ordered Mg<sub>0.75</sub>Cd<sub>0.25</sub>S (space group P-43m); AMSET (r2SCAN's bands fitted to HSE06's, with spin-orbit coupling); Seebeck coefficient calculated with AMSET at 300 K and a hole concentration of 10¹⁹ cm⁻³ 447 μV K⁻¹; polar optical phonon scattering rate of holes in the pure crystal at 300 K 110.3 per ps